DFT results

Formula; Symmetry; Case; Method; Result
Ga2Al2B3Sb7; I-4m2; -; PET-OMAD-S (machine-learned potential); "elastic constant C44 43.12 GPa; Poisson's ratio (Hill average) 0.274; Vickers hardness (empirical estimate) 5.375 GPa; longitudinal speed of sound in a polycrystal 4.604 km/s; transverse speed of sound in a polycrystal 2.568 km/s; elastic Debye temperature 296.4 K"
CdZn4Te5; P3m1; (0001)-plane biaxial strain: -2%; PET-OMat-S (machine-learned potential); volume 30.0 Å³ per atom
CrMo3Ru2; R-3m; (11-20)-plane biaxial strain: +1.2%; vdW-DF2; "density of states within about 0.2 eV of the Fermi level 0.822 states/eV per atom; energy relative to the unstrained cell 4.847 meV/atom; mean in-plane stress, positive in tension 3.970 GPa"
Ba2IrO4; I4/mmm; +2.4% shear strain between [100] and [001]; HSE06 hybrid DFT; "density of states within about 0.2 eV of the Fermi level 0.394 states/eV per atom; energy relative to the unstrained cell 1.220 meV/atom; shear stress 1.099 GPa"